Computed values

When In₅AlAs₃Sb₃ in Amm2 is calculated with MACE-MPA-0 (machine-learned potential) (remark: doubtful: this method may have relaxed the cell to another structure than the given one), the volume per atom is 26.1 Å^3/atom.

We ran MACE-MPA-0 (machine-learned potential) on Nb₄CrOsB₄ in P4/m and found that its volume per atom is 11.8 Å^3/atom.

We ran MS-PBEl on CrIr₇ in Fm3̄m (biaxial ε_∥ = +3%, (111) plane) and found that its volume per atom is 14.4 Å^3/atom.

When praseodymium oxysulfide (Pr₂O₂S) in P3̄m1 (biaxial ε_∥ = +1.5%, (112̄0) plane) is calculated with SevenNet-l3i5 (machine-learned potential), the volume per atom is 19.7 Å^3/atom.